Calculated properties

[r2SCANh] Sn5TlIr4TiSc4Li5 in I-4, tetragonal: formation energy = -0.75 eV per atom
[ensemble Monte Carlo (on r2SCAN's valleys corrected by HSE06)] GaInSe3 in R3m, rhombohedral, bands: hse06, direction: fastest, kelvin: 300, field: 100, length: 50: maximum drift velocity of electrons = 1.62 10⁷ cm/s, field at which electrons reach 90% of their maximum velocity = 19 kV/cm, field at the electrons' peak velocity = 25 kV/cm, fall of the electrons' velocity between the field of its maximum and twice that field = 30 %, drift velocity of electrons at 100 kV/cm = 0.85 10⁷ cm/s, mean energy of electrons at 100 kV/cm = 0.794 eV
[PBEsol] Mo2MgN3 in P63/mmc, hexagonal: volume = 9.7 Å³ per atom
[r2SCAN+DMFT at 600 K with a fixed double counting, paramagnetic, with an assumed rate for phonons] SnCoLa in P4/nmm, tetragonal, double counting: fixed, bands: r2scan, kelvin: 600: resistivity at 600 K by DMFT = 195 μΩ cm
[HSE06] beryllium telluride in P63mc, hexagonal: calculated band gap = 2.88 eV [experiment: BeTe (F-43m): band gap 2.8 eV (indirect)]
[r2SCAN] MnCoSi4 in C2/m: shear modulus = 134 GPa, Young's modulus = 326 GPa
[r2SCAN] PtOsRe8 in P-3m1, trigonal: depth of absorption at 30.4 nm by TDDFT = 29.0 nm, depth of absorption at 58.4 nm by TDDFT = 3.9 nm, reflectance at 30.4 nm by TDDFT = 0.47 %, reflectance at 58.4 nm by TDDFT = 45.2 %
[r2SCAN] Bi3La19Sr5S29 in P1, triclinic: formation energy = -2.34 eV per atom
[r2SCAN] Al6Zn8Cu3Ca2 in P-1, triclinic: shear modulus = 65 GPa, Young's modulus = 158 GPa
[r2SCAN's bands fitted to HSE06's (with spin-orbit coupling)] ZnMg5Sb4 in P3m1, trigonal, temperature: 300, bands: hse06, carriers: electrons, doping: 19: band gap of the bands used, in HSE06 with spin-orbit coupling = 0.20 eV
[r2SCAN] Be2PN3 in Cmc21, orthorhombic (remark: without LO-TO splitting): highest zone-center phonon frequency = 1026 cm⁻¹
[r2SCAN] AlInSb2 in Pna21, orthorhombic: electronic permittivity = 11.52